## amorphous SiO$_{2}$ with 4.1×10¹⁴ OH/cm², reaction O-H* + Si(OH)(OtBu)3 → O-Si(OH)(OtBu)2* + tBuOH (Si(OH)(OtBu)3 = tris(tert-butoxy)(hydroxy)silane), 1.45 nm² slab cell, gas phase at 10 Pa
transition-state theory on ωB97M-V//r2SCAN+rVV10 results
remark: r2SCAN+rVV10 missed its lab check on sticking probabilities; one patch of a glass that a learned potential made; the slab has a lower form; with estimated vibrations
log10 of the rate constant of the reaction from the adsorbed state in s⁻¹ (250 °C): -2.2

## tetragonal Mg$_{2}$Ir$_{5}$AlB$_{2}$ (P4/mbm), after r2SCAN structural relaxation
HSE06 + Boltzmann transport with a constant mean free path results
remark: the same calculation in r2SCAN missed its lab check; so anisotropic that a polycrystal's value can lie far from the mean
apparent carrier density from the size of the mean Hall coefficient at 295 K: 2.42 ×10²² cm⁻³
Hall mobility at 295 K per nm of mean free path: 1.48 cm²/(V s)

## 16-formula-unit anatase TiO$_{2}$ cell containing 1 substitutional Be_Ti and 2 interstitial H_i, minimum-energy configuration among those examined, symmetry P1, at zero applied stress
r2SCAN+rVV10 results
remark: not checked against measurements
calculated band gap: 2.53 eV

## adsorbed vanadium atom on the Al-terminated (001) facet of Al$_{3}$V in the D0_22 phase, unreconstructed surface, lowest-energy termination
RPBE results
remark: the same calculation in r2SCAN missed its lab check on pure metals' adatoms; its lowest form is V on Al's site plus Al adatom; may not be converged with the cell's size; uses lower magnetic states in which it wasn't relaxed; this ideal face wouldn't be stable in equilibrium
migration barrier: 1.63 eV
activation energy of diffusion, formation plus migration (stoichiometric crystal at 300 °C): 2.60 eV
saddle-point energy relative to the unreconstructed defect: 0.58 eV

## gas-phase reaction CH2C(OH)CHCO → CH2C(O)CHCO + H
a collision-limit estimate on ωB97M-V//PBE0-D3(BJ) with Lindemann falloff results
remark: not checked against measurements
log10 of an upper bound on the rate constant in s⁻¹ (300 °C, in 100 Pa of N2): -14.0

## tetragonal YIr$_{4}$B$_{4}$ (P4$_{2}$/n), after r2SCAN structural relaxation
r²SCAN results
product ρλ of resistivity and mean free path (constant mean free path, along a): 52.7 ×10⁻¹⁶ Ω m²
product ρλ of resistivity and mean free path (constant mean free path, along c): 16.0 ×10⁻¹⁶ Ω m²
product ρλ of resistivity and mean free path (constant mean free path, from the conductivity's mean over directions): 29.8 ×10⁻¹⁶ Ω m²

## free-standing 1T-SnSe$_{2}$ monolayer with F at the Se site
rev-vdW-DF2 results
remark: a shallow level, mostly set by the cell's size; depends on the cell's size; such values missed their lab check
transition level above valence band (+1/0): 0.39 eV
transition level below conduction band (+1/0): 0.33 eV
transition level relative to the vacuum level (+1/0): -5.79 eV

## gas-phase dissociative ionization e⁻ + Si(OtBu)3 → Si(OtBu)2 + OtBu⁺ (rearranged) + 2 e⁻
PBE0-D3(BJ)//ωB97X-D3(BJ) results
remark: not checked against measurements
thermochemical threshold energy at 0 K: 8.88 eV